Computed values

At the B3LYP-D4/C-PCM with 12 explicit outer waters level, [Ce(H3SiO4)2(OH)(H2O)4](aq) (capped trigonal prismatic, doublet, ligand bound by 2 O, protonated at O ×6; ligand, in any protonation state: silicate) shows an average Ce–O(ligand) bond length of 2.385 Å, a Ce–O(H) bond length (avg.) of 2.371 Å, a d_avg(Ce–OH₂) of 2.645 Å, a number of H-bonds donated to outer-shell waters of 9 and a number of H-bonds accepted from outer-shell waters of 7.